DFT results

With DFT (PBE), we obtain for orthorhombic In3GaPSb3 (space group Pmm2) (uniaxial strain ∥ [001]: +2.4%) a ΔE vs. the undeformed cell of 2.399 meV/atom and a uniaxial stress (tension positive) of 1.038 GPa.

With DFT (PBEsol), we obtain for orthorhombic W6Ag (space group Fmmm) (-0.8% equibiaxial strain in (100)) (remark: doubtful) a ΔE vs. the undeformed cell of 2.661 meV/atom.

Calculations on cubic ZrNi4Zn (space group F-43m) (+1.6% equibiaxial strain in (110)) with PET-OMat-S (machine-learned potential) yield a ΔE vs. the undeformed cell of 5.844 meV/atom and an average in-plane stress (σ_xx + σ_yy)/2 (tensile > 0) of 4.425 GPa.

With MEAM (force field), we obtain for tetragonal Fe6CoNi5 (space group P4/mmm) (+3% equibiaxial strain in (001)) a ΔE vs. the undeformed cell of 15.03 meV/atom and an average in-plane stress (σ_xx + σ_yy)/2 (tensile > 0) of 5.781 GPa.

With PBE+D3, we obtain for cubic BaF2 (space group Fm-3m) (+1.6% uniaxial strain along [111]) a ΔE vs. the undeformed cell of 0.976 meV/atom and a uniaxial stress (tension positive) of 0.984 GPa.

With PET-OMat-S (machine-learned potential), we obtain for V2AlC MAX phase (space group P63/mmc) (+2% uniaxial strain along [0001]) a ΔE vs. the undeformed cell of 3.800 meV/atom and a uniaxial stress (tension positive) of 5.149 GPa.

Calculations on alpha-Ta5Si3 (space group I4/mcm) (+1.6% equibiaxial strain in (001)) with PET-OMat-S (machine-learned potential) yield a ΔE vs. the undeformed cell of 10.13 meV/atom and an average in-plane stress (σ_xx + σ_yy)/2 (tensile > 0) of 6.264 GPa.

Calculations on hexagonal WMoN2 (space group P-6m2) (+1% equibiaxial strain in (0001)) with PET-MAD-S 1.6 (machine-learned potential) yield a ΔE vs. the undeformed cell of 3.264 meV/atom and an average in-plane stress (σ_xx + σ_yy)/2 (tensile > 0) of 4.910 GPa.

Calculations on orthorhombic Hf4CN3 (space group Pmmm) (+2.4% strain along the [001] axis, no transverse cell relaxation) with SevenNet-l3i5 (machine-learned potential) yield a ΔE vs. the undeformed cell of 8.366 meV/atom and a uniaxial stress (tension positive) of 9.174 GPa.

With MACE-MPA-0 (machine-learned potential), we obtain for TaNb2VC2 (space group Cm) (+2.4% uniaxial strain along [100]) a ΔE vs. the undeformed cell of 3.836 meV/atom and a uniaxial stress (tension positive) of 4.065 GPa.

Calculations on rhombohedral CuGaO2 (space group R3m) (uniaxial strain ∥ [1-100]: +1%) with MACE-MPA-0 (machine-learned potential) yield a ΔE vs. the undeformed cell of 0.355 meV/atom and a uniaxial stress (tension positive) of 0.908 GPa.

Calculations on rhombohedral Fe2Pt3 (space group R-3m) (-1.5% equibiaxial strain in (0001)) with SevenNet-0 (machine-learned potential) yield a ΔE vs. the undeformed cell of 14.91 meV/atom and an average in-plane stress (σ_xx + σ_yy)/2 (tensile > 0) of -12.10 GPa.

With PET-OMat-S (machine-learned potential), we obtain for VReIr6 (space group P-6m2) (-1.5% biaxial strain in the (10-10) plane) a ΔE vs. the undeformed cell of 15.74 meV/atom and an average in-plane stress (σ_xx + σ_yy)/2 (tensile > 0) of -11.95 GPa.

Calculations on tetragonal Sr2TiRuO6 (space group P4/mmm) (+2.4% equibiaxial strain in (100)) with DFT (PBEsol) (remark: doubtful) yield a ΔE vs. the undeformed cell of 13.32 meV/atom and an average in-plane stress (σ_xx + σ_yy)/2 (tensile > 0) of 7.504 GPa.

With Stillinger-Weber (force field), we obtain for Cd2HgS3 (space group I-4m2) (+2% biaxial strain in the (001) plane) a ΔE vs. the undeformed cell of 6.353 meV/atom and an average in-plane stress (σ_xx + σ_yy)/2 (tensile > 0) of 1.995 GPa.

Calculations on monoclinic SnGeSiS6 (space group Cc) (-3% equibiaxial strain in (001)) with PET-OMat-S (machine-learned potential) yield a ΔE vs. the undeformed cell of 5.412 meV/atom and an average in-plane stress (σ_xx + σ_yy)/2 (tensile > 0) of -1.077 GPa.